First-principles data

| Formula | System | Functional | Remark | Maximum Rh-C bond length within the adsorbate [Å] |
|---|---|---|---|---|
| Rh(acac)(cod) adsorbed on Rh(111) precovered with 2.5 CH3 per nm² | 1.57 nm² cell, acac: acetylacetonate, cod: 1,5-cyclooctadiene | rev-vdW-DF2 | the layer rearranges into a higher form than its reference, and a lower one may exist; the search may have missed a lower arrangement of the layer | 2.14 |